Simulation summary

## ordered W₀.₇₅Mo₀.₂₅Si₂ [Cmmm], (010) face, 3.9 Å slab
PBE results
calculated band gap: 0.00 eV

## β-Si₃N₄ [P6₃/m], neutral silicon vacancy (V_{Si}), 28-atom host supercell, N-rich regime
PBEsol results
formation energy: 9.09 eV

## ZnN₂O₆ [Pa3̄], substitutional gallium on the zinc site (Ga_{Zn}), on 1 of 4 sublattice sites
RPBE results
net spin moment of the cell: 1 μB
largest spin moment on one atom: 0.081 μB

## ordered In₀.₆Al₀.₄P [Cm]
PBEsol results
remark: doubtful
mean electron effective mass: 0.37 m_e

## tetragonal WSi₂ [I4/mmm], (110) face, 20.4 Å slab
r2SCAN+SOC results
work function: 4.19 eV
experiment: WSi2 (I4/mmm): work function = 4.7 eV (300 K)

## ZrSnS4 [P2/m], sheet, 1 layer
LDA results
remark: doubtful: it includes the strain energy of another functional's geometry
formation energy: -0.98 eV/atom

## β-FeP₄, (001) face, 13.7 Å slab
SevenNet-0 (machine-learned potential) results
surface energy: 0.38 J/m2

## ordered In₀.₅Ga₀.₅AlO₃ [R3]
r²SCAN results
energy of mixing from GaAlO3 and InAlO3 in the R3 structure: 3.182 meV/atom